First-principles data

An O atom (bonded to 3 In and 1 Ga; 2.81 Å from the defect) at an O vacancy holding one H (charge -1; as H on metal; the missing O was bonded to 2 Ga and 1 Zn; nearest metals Ga at 1.9 Å, Zn at 2.5 Å, Ga at 2.9 Å, Ga at 3.1 Å and In at 3.6 Å) in InGaZnO4 in the amorphous phase was studied in r²SCAN (remark: such values missed their lab check; a learned potential made the glass; metals trap two of the electrons, and in HSE06 such forms are almost never as stable as charge +1; includes a lasting rearrangement of the glass), where its NQCC C_Q for ¹⁷O equals -2.68 MHz and its quadrupolar asymmetry parameter ηQ equals 0.59.